Computed values

At the B2GP-PLYP-D3(BJ)//ωB97X-D3(BJ) level, the gas-phase dissociative ionization e⁻ + Ga(O)Me → GaO + CH3⁺ + 2 e⁻ (remark: not checked against measurements) shows a thermochemical threshold energy at 0 K of 12.89 eV.

At the r2SCAN+rVV10//rev-vdW-DF2 level, the reaction cyclo[C(CH2CH3)(SiH3)CHCHCHCH]* → cyclo[C(CH2CH3)(SiH2)CHCHCHCH]* + H* on Ni-terminated δ-Ni2Si(100) (axes b < a < c) (remark: the same calculation in rev-vdW-DF2 missed its lab check; it probably has a faster way to split) shows an activation barrier from the adsorbed reactant of 0.01 eV and an energy of the transition state relative to the gas-phase reactant of -3.48 eV.

According to transition-state theory on RPBE//r2SCAN+rVV10, the ligand transfer F* + HCl → Cl* + HF, which hands Cl to a top La atom (originally bonded to 9 F) on LaF3(0001) (1.33 nm² cell) (remark: r2SCAN+rVV10 missed its lab check on barriers; the products lie above the transition state) has a log10 of the rate of crossing the barrier in s⁻¹ (from the gas at 1 Torr, per free site, 250 °C) of -0.1 and a log10 of the rate of crossing the barrier in s⁻¹ (from the gas at 1 Torr, per free site, 350 °C) of 0.3.

According to r2SCAN+rVV10, an unsupported (010) nanosheet comprising 4 cationic layers of orthorhombic Pca21-HfO2 (polarization along c, fluorine substituted for oxygen 2:1 on both surfaces, 2 O replaced per surface per 26 Å² cell) (remark: not checked against measurements; it may have no barrier to the lower form; only metastable) has a change from the bulk in the spacing between cation layers 1 and 2 (counted from the face with the higher vacuum level) of -0.9 %, a change from the bulk in the spacing between cation layers 2 and 3 (counted from the face with the higher vacuum level) of -1.0 % and a change from the bulk in the spacing between cation layers 3 and 4 (counted from the face with the higher vacuum level) of 8.9 %.